Task: estimate the PBEsol+DMFT result for Bi$_{\mathrm{V}}$ in Ta$_4$VN$_5$ (P$\bar{6}$m2) (sublattice concentration 1/4).
Answer: max. long-lived d moment (PM state) 0.321 μ_B and instantaneous d-shell moment (maximum over sites) 1.768 μ_B

Task: estimate the PBEsol+DMFT result for Sc$_2$Co$_3$Au$_4$ (Fmmm).
Answer: max. long-lived d moment (PM state) 0.892 μ_B, instantaneous d-shell moment (maximum over sites) 1.599 μ_B and mass enhancement m*/m 2.537

Task: estimate the PBEsol+DMFT result for ZrTa2MoS8 (Pmm2).
Answer: max. long-lived d moment (PM state) 0.172 μ_B, instantaneous d-shell moment (maximum over sites) 1.763 μ_B and mass enhancement m*/m 1.023

Task: estimate the PBEsol+DMFT result for CoNi (P$\bar{6}$m2).
Answer: max. long-lived d moment (PM state) 0.915 μ_B, instantaneous d-shell moment (maximum over sites) 1.643 μ_B and mass enhancement m*/m 2.313

Task: estimate the PBEsol+DMFT result for Nb4CrN5 (I4/m).
Answer: max. long-lived d moment (PM state) 2.724 μ_B and instantaneous d-shell moment (maximum over sites) 2.962 μ_B

Q: What does PBEsol+DMFT give for Lu$_{\mathrm{Mn}}$ (next to 8 Mn) in D03 trimanganese silicide (sublattice concentration 1/24)?
A: The max. long-lived d moment (PM state) is 2.387 μ_B and the instantaneous d-shell moment (maximum over sites) is 2.812 μ_B.

Q: What does PBEsol+DMFT give for K$_2$NaCuF$_6$ elpasolite (remark: not the ground state)?
A: The max. long-lived d moment (PM state) is 1.796 μ_B and the instantaneous d-shell moment (maximum over sites) is 1.843 μ_B.

Q: What does PBEsol+DMFT give for Al$_{\mathrm{Fe}}$ (next to 3 Co, 7 Fe and 4 Ge) in Fe$_4$CoGe$_2$ (R$\bar{3}$m) (sublattice concentration 1/16)?
A: The max. long-lived d moment (PM state) is 2.194 μ_B and the instantaneous d-shell moment (maximum over sites) is 2.516 μ_B.

Q: What does PBEsol+DMFT give for the (0001) surface of triiron aluminide (P6$_3$/mmc) (10.3 Å thick layer)?
A: The max. long-lived d moment (PM state) is 2.013 μ_B and the instantaneous d-shell moment (maximum over sites) is 2.463 μ_B.

Task: estimate the PBEsol+DMFT result for Hg$_{\mathrm{Cd}}$ in Cd$_2$MnSbO$_6$ (C2/m) (sublattice concentration 1/8) (remark: not the ground state).
Answer: max. long-lived d moment (PM state) 3.905 μ_B and instantaneous d-shell moment (maximum over sites) 3.982 μ_B

Q: What does PBEsol+DMFT give for Nb substituting for Mo (next to 4 S and 2 Se) in Mo2V2S3Se5 (Pm) (1 in 4)?
A: The max. long-lived d moment (PM state) is 0.490 μ_B and the instantaneous d-shell moment (maximum over sites) is 1.853 μ_B.

Q: What does PBEsol+DMFT give for the (110) surface of TiTaWAl (F$\bar{4}$3m) (4.5 Å thick layer)?
A: The max. long-lived d moment (PM state) is 0.207 μ_B, the instantaneous d-shell moment (maximum over sites) is 1.616 μ_B and the mass enhancement m*/m is 1.078.

Q: What does PBEsol+DMFT give for Se$_{\mathrm{O}}$ (next to 1 Ni and 2 W) in nickel tungstate (P2/c) (sublattice concentration 1/16) (remark: not the ground state)?
A: The max. long-lived d moment (PM state) is 1.873 μ_B and the instantaneous d-shell moment (maximum over sites) is 1.913 μ_B.

Q: What does PBEsol+DMFT give for the (100) surface of LaFeSi$_2$ (Cmcm) (4.1 Å thick layer)?
A: The max. long-lived d moment (PM state) is 0.469 μ_B, the instantaneous d-shell moment (maximum over sites) is 1.744 μ_B and the mass enhancement m*/m is 1.353.

Task: estimate the PBEsol+DMFT result for Ta12RhAuSb2 (Pmm2).
Answer: max. long-lived d moment (PM state) 0.059 μ_B, instantaneous d-shell moment (maximum over sites) 1.305 μ_B and mass enhancement m*/m 1.005

Q: What does PBEsol+DMFT give for a neutral O vacancy (site 2 of 8) in CaLa3Fe4O12 (Pm) (40-atom cell)?
A: The max. long-lived d moment (PM state) is 4.613 μ_B and the instantaneous d-shell moment (maximum over sites) is 4.650 μ_B.

Q: What does PBEsol+DMFT give for IrCo$_5$Al$_2$ (Amm2)?
A: The max. long-lived d moment (PM state) is 0.692 μ_B and the instantaneous d-shell moment (maximum over sites) is 1.558 μ_B.

Q: What does PBEsol+DMFT give for v$_{\mathrm{N}}^{×}$ in ScCoBN (P4/nmm) (32 atoms per supercell)?
A: The max. long-lived d moment (PM state) is 0.165 μ_B and the instantaneous d-shell moment (maximum over sites) is 1.420 μ_B.

Q: What does PBEsol+DMFT give for Ti$_4$O$_5$ (I4/m)?
A: The max. long-lived d moment (PM state) is 0.156 μ_B and the instantaneous d-shell moment (maximum over sites) is 1.435 μ_B.

Task: estimate the PBEsol+DMFT result for a (110) film of V2Ga (about 11 Å thick).
Answer: max. long-lived d moment (PM state) 1.044 μ_B, instantaneous d-shell moment (maximum over sites) 2.174 μ_B and mass enhancement m*/m 1.868

Task: estimate the PBEsol+DMFT result for v$_{\mathrm{Mo}}^{×}$ in TaMo$_2$CN$_2$ (P$\bar{6}$m2) (24 atoms per supercell).
Answer: max. long-lived d moment (PM state) 0.180 μ_B and instantaneous d-shell moment (maximum over sites) 1.729 μ_B

Task: estimate the PBEsol+DMFT result for CrPt$_6$Ni (P4/mmm).
Answer: max. long-lived d moment (PM state) 3.295 μ_B and instantaneous d-shell moment (maximum over sites) 3.598 μ_B

Task: estimate the PBEsol+DMFT result for Co$_{\mathrm{Cu}}$ in CaCu$_2$SiS$_4$ (I$\bar{4}$2m) (sublattice concentration 1/8).
Answer: max. long-lived d moment (PM state) 1.876 μ_B and instantaneous d-shell moment (maximum over sites) 1.958 μ_B

Q: What does PBEsol+DMFT give for MoSi$_7$C$_8$ (P3m1)?
A: The max. long-lived d moment (PM state) is 0.123 μ_B and the instantaneous d-shell moment (maximum over sites) is 1.742 μ_B.